When an O atom (bonded to 3 In and 1 Zn; 3.48 Å from the defect) at interstitial H (charge -1; as a hydroxyl; nearest metals Zn at 2.4 Å, Ga at 2.6 Å, In at 2.6 Å, In at 2.7 Å and Ga at 2.9 Å) in low-density non-crystalline InGaZnO₄ (mass density 5.24 g/cm³) is calculated with HSE06 on r2SCAN geometries (remark: such values missed their lab check; a learned potential made the glass; metals trap two of the electrons, and in HSE06 such forms are almost never as stable as charge +1), the C_Q(¹⁷O) is 3.92 MHz. We ran HSE06 on r2SCAN geometries on an O atom (neighbours In at 2.15 Å (which has 6 O), In at 2.18 Å (5 O), In at 2.24 Å (4 O), In at 2.42 Å (5 O); 2.91 Å from the defect) at an O vacancy holding one H (charge +1; as H on metal; the missing O was bonded to 3 In; nearest metals In at 1.9 Å, In at 2.0 Å, In at 2.9 Å, In at 3.6 Å and In at 3.7 Å) in non-crystalline In₂O₃ (remark: such values missed their lab check; a learned potential made the glass; the sign means little, as η is near 1) and found that its C_Q(¹⁷O) is 1.68 MHz and its electric field gradient asymmetry parameter is 0.84.